[r2SCAN meta-GGA] CuGaW2O8 (space group P2): V/N = 10.7 Å3/atom
[DFT (PBEsol)] Ta3WMo4N4 (tantalum tungsten molybdenum nitride) (space group P4mm, #99), -0.75% biaxial strain in the (001) plane: computed energy band gap = 0.00 eV